First-principles data

| Compound | Symmetry | Functional | Remark | Formation energy [eV atom⁻¹] | experiment |
|---|---|---|---|---|---|
| 4H-SiC | P63mc | DFT (LDA) | doubtful: it includes the strain energy of another functional's geometry | -0.28 | formation enthalpy -66.6 kJ/mol (4H) |